First-principles data

ferroelectric LiNbO$_{3}$, As replacing Nb
functional: DD-RSH-CAM
minimum stable charge state: -2 e

reaction Ir(Me-amd)(CO)2* + O* → Ir(CO)2* + CH3NC(CH3)(O)NCH3* on Ir(111), Me-amd: N,N'-dimethylacetamidinate
functional: harmonic transition-state theory on RPBE//rev-vdW-DF2
remark: only an estimate, as no saddle converged; further bonds break past the saddle
lg(k$_{f}$/s⁻¹) at 200 °C, site-normalised, unit coverages: -8.1
lg(k$_{f}$/s⁻¹) at 300 °C, site-normalised, unit coverages: -4.7
lg(k$_{f}$/s⁻¹) at 400 °C, site-normalised, unit coverages: -2.4
300 °C reverse rate constant per site at unit coverages, log10(k/s⁻¹): 4.6

reactant complex of the gas-phase abstraction Ni(dmap)2 + H → Ni(CH3N(CH3)CH2C(CH3)O)(dmap) + H2, doublet; dmap: 1-dimethylamino-2-propoxide
functional: r2SCAN-D4//ωB97X-D3(BJ)
remark: not checked against measurements
H − H(separated reactants) at 298 K: -118.1 kJ mol⁻¹

gaseous CoF2Cl⁺, sextet, cation of: chlorodifluorocobalt
functional: ωB97X-D3(BJ)
remark: a ground state's spin is unsure
Co–F interatomic distance (central atom to ligand): 1.677 angstrom
distance between Co and Cl: 2.406 angstrom
smallest Cl–Co–F bond angle: 101 °
widest Cl–Co–F angle: 102 °
bond angle ∠(F–Co–F): 157 °

amorphous 1:1:2 indium-gallium-zinc oxide, O atom (neighbours Ga at 1.81 Å (which has 4 O), Zn at 1.95 Å (4 O), In at 2.06 Å (4 O); 2.77 Å from the defect) at an O vacancy holding one H (charge 0; as H on metal; the missing O was bonded to 2 Ga and 1 Zn; nearest metals In at 1.9 Å, Zn at 2.2 Å, Ga at 2.7 Å, In at 3.0 Å and Ga at 3.1 Å)
functional: LAK on r2SCAN geometries
remark: not checked against measurements; a learned potential made the glass; it may ionize in a larger cell; this form is never the stable one in HSE06
isotropic component of the ¹⁷O hyperfine tensor: -70.6 MHz
smallest-magnitude principal value of the ¹⁷O hyperfine tensor: -57.1 MHz
intermediate-magnitude principal value of the ¹⁷O hyperfine tensor: -57.2 MHz
largest-magnitude ¹⁷O A-tensor principal component: -97.3 MHz

reaction Ni(acac)2* → Ni(acac)* + acac* on Ni/Si-terminated NiSi(111), acac: acetylacetonate
functional: harmonic transition-state theory on rev-vdW-DF2
remark: this method missed its lab check on barriers; an adsorbed state has a lower form, perhaps behind a barrier; DFT didn't follow the whole path
log10 k$_{fwd}$ (s⁻¹) at 200 °C: 11.9
log10 k$_{fwd}$ (s⁻¹) at 300 °C: 12.0
log10 k$_{fwd}$ (s⁻¹) at 400 °C: 12.0

gaseous MnCp(NH2)⁻, quintet, anion of: amido(cyclopentadienyl)manganese
functional: ωB97X-D3(BJ)
Hirshfeld partial charge on manganese: -0.01 e
Hirshfeld fragment charge of Cp: -0.58 e
stockholder (Hirshfeld) charge on the amido ligand: -0.42 e
unpaired spin population on manganese from Hirshfeld analysis: 3.95
Hirshfeld ρ$_{spin}$(Cp): 0.04
Hirshfeld spin density on the amido ligand: 0.01

diamond cubic Si (Fd$\bar{3}$m), divacancy, lowest formation energy configuration for each q
functional: DD-r2SCAN
remark: the spin is unsure
(0/−1) charge transition level above the VBM: 0.71 eV
pressure coefficient of the energy separation from the VBM up to the (0/-1) level: 8 meV/GPa
pressure coefficient of the energy separation from the (0/-1) level up to the CBM: -25 meV/GPa